Simulation summary

## baddeleyite (zirconium(IV) oxide), Fe interstitial (Fe_{i})
HSE06 hybrid DFT results
remark: a lower state may be missing; this method missed its lab check
highest stable charge state: 4 e
lowest stable charge state: -1 e

## the reaction CH2CHNCH2* → CH2CNCH2* + H* on Si-terminated NiSi2(111)
harmonic transition-state theory on rev-vdW-DF2 results
remark: this method missed its lab check on barriers
log10 of the forward rate coefficient in s⁻¹ at 200 °C: 0.1
log10 of the forward rate coefficient in s⁻¹ at 300 °C: 2.5
log10 of the forward rate coefficient in s⁻¹ at 400 °C: 4.1
log10 of the reverse rate constant in s⁻¹ at 300 °C, per site at unit coverages: 6.9
base-10 logarithm of the reactive sticking coefficient at 300 °C: -0.2

## amorphous SiO2 with 4.1 OH per nm², band of the symmetric C-H stretch of CH3 bonded to N (2 modes per cell) at the reacting site after the step O-H* + SiMe3(NMe2) → O-SiMe2(NMe2)* + CH4, 1.5 nm² cell
r2SCAN+rVV10 results
remark: one small patch, and a learned potential made the glass; the product may have lower forms
mean bond distance of the stretching bonds: 1.097 Å

## SiH3OC(CH3)(CHC(CH3)(O))* → SiH2OC(CH3)(CHC(CH3)(O))* + H* on Rh(211)
RPBE//rev-vdW-DF2 results
remark: a lower, chelated state may have been missed; it probably has a faster way to split; the saddle is mainly another motion than the bond's breaking
ETS − EIS, with the adsorbed reactant as initial state: 0.19 eV

## aqueous-phase Si–N bond cleavage by H2O in the silicon nitride model cluster Si(OH)3-NH2, 6 additional explicit water molecules, pure water, associative mechanism
r2SCAN-D4/SMD//B3LYP-D4 results
remark: this method missed its lab check; in ωB97M-V/SMD it lies below a neighboring minimum, so is no barrier from that side
Gibbs free energy change from the isolated reactants to the second transition state (hydrogen transfer) at 25 °C: 22.1 kJ/mol
TS3 Gibbs energy vs. free reactants (2 H transfers, 25 °C): 19.6 kJ/mol

## gaseous MeNHNH2, name: methylhydrazine
ωB97X-D3(BJ) results
Hirshfeld fragment charge q(CH3): 0.04 e
Hirshfeld fragment charge q(NH): -0.05 e
Hirshfeld fragment charge q(NH2): 0.01 e

## single W atom on freestanding pristine monolayer MoS2 in the 1H phase
HSE06+rVV10 on r2SCAN+rVV10 geometries results
remark: the same calculation in r2SCAN+rVV10 missed its lab check
saddle-point energy for permeation relative to the free atom: -0.74 eV

## the gas-phase dissociative ionization e⁻ + AlCl(OEt) → AlCl + OEt⁺ (rearranged) + 2 e⁻
B2GP-PLYP-D3(BJ)//ωB97X-D3(BJ) results
remark: not checked against measurements
thermochemical reaction threshold ΔE(0 K): 9.16 eV